Calculated properties

Q: What does HSE06 hybrid DFT give for Ca on the C site (CaC) in 3C-silicon carbide (space group F-43m, no. 216)?
A: The distance from the Ca atom to its nearest neighbour, Si (charge +4) is 2.42 Å, the displacement of the Ca atom from the lattice site (charge +4) is 0.94 Å, the distance from the Ca atom to its nearest neighbour, Si (charge +3) is 2.43 Å, the displacement of the Ca atom from the lattice site (charge +3) is 0.98 Å, the distance from the Ca atom to its nearest neighbour, Si (charge +2) is 2.44 Å and the displacement of the Ca atom from the lattice site (charge +2) is 1.00 Å.